Q: What does DD-PBE0 on HSE06 geometries give for a complex of an O-for-N substitution and a Fe-for-Ga substitution in wurtzite GaN (charge 0, spin 2, about Cs symmetry, nucleus: O with 3 Ga at 1.96 to 1.98 Å and 1 Fe at 2.20 Å, part of the defect, 2.2 Å from the atom with the most spin)?
A: The Fermi contact hyperfine coupling a_iso of ¹⁷O is -8.85 MHz, the ¹⁷O anisotropic hfi parameter (A∥ − a)/2 is -1.53 MHz, the ¹⁷O quadrupolar coupling constant CQ is 2.78 MHz and the Voronoi spin population of the atom is 0.045 electrons.

Task: estimate the r²SCAN+rVV10//rev-vdW-DF2 result for CC(O)CC(CF2)O* → CCCC(CF2)O* + O* on Al/Cu-terminated η2-CuAl(001) (axes b < c < a) (remark: the same calculation in rev-vdW-DF2 missed its lab check; the surface itself rearranges).
Answer: energy barrier for the surface reaction from the adsorbed initial state 1.25 eV

Q: What does DFT (r2SCAN) give for substitutional hydrogen on an oxygen site, H_O, in amorphous indium hafnium zinc oxide (In:Hf:Zn = 3:1:2) (In–H–In bridge in charge state -1, bonds of 1.85 and 2.03 Å, min. H···O separation 2.85 Å) (remark: a learned potential made the glass; this method's wavenumbers just missed their lab check)?
A: The top harmonic frequency among the H vibrations is 1441 cm^-1 and the net Bader charge of H is -0.48 e.

Q: What does RPBE//rev-vdW-DF2 give for CH3CH2OH adsorbed on Mo(110) precovered with 3.6 PF3 per nm² (1.12 nm² cell) (remark: the same calculation in rev-vdW-DF2 missed its lab check on clean surfaces)?
A: The E_ads (negative if bound) is -0.47 eV and the change in adsorbate binding energy from the clean surface (positive = weakened, negative = strengthened) is -0.33 eV.

Q: What does PBEsol ΔSCF on r²SCAN+rVV10 geometries give for an I atom (bonded to Si, and to W of the surface; one of 2 alike) of intact adsorbed SiH2I2 on bare W(110) (coverage 0.88 per nm²) (remark: its lab check passed, but had no case like this; at best metastable, as a reacted form is lower)?
A: The EB(I 3d5/2) (EF = 0, calibrated to one experimental line) is 619.64 eV.

Q: What does HSE06-D3(BJ) on r²SCAN+rVV10 geometries give for a vertically stacked bilayer of PtSSe over PtS2 (PtSSe ordered S-Pt-Se from below) in AbC AbC stacking (stacking listed bottom to top, anions in uppercase, layers strained to a common in-plane lattice constant) (remark: not checked against measurements)?
A: The Δφ (electrostatic potential in vacuum, above minus below) is 743.0 mV.

Q: What does r²SCAN ΔSCF give for the O atom (of those within 4 Å) whose 1s level changes most at an O vacancy holding one H (charge -1; with two electrons trapped on metals) in amorphous oxide of Ga and Zn in the atomic ratio 1:1 (remark: not checked against measurements; a learned potential made the glass; some sites may ionize in a larger cell; some sites aren't minima in HSE06; some sites include a lasting rearrangement of the glass)?
A: The 1σ width of the O 1s core-level shift (CLS) distribution for 27 sites is 0.40 eV.

Task: estimate the rev-vdW-DF2 result for AlClI(ads) → AlI(ads) + Cl(ads) on Al-terminated NiAl(100).
Answer: stretched Al-Cl bond length in the TS geometry (bond breaking) 3.00 angstrom, rigid-slab imaginary frequency at the first-order saddle point, given as a positive number 89 cm^-1, Bader charge on the adsorbate in the transition state (net) -1.09 e and ΔE_ZPE‡ for the forward reaction -0.01 eV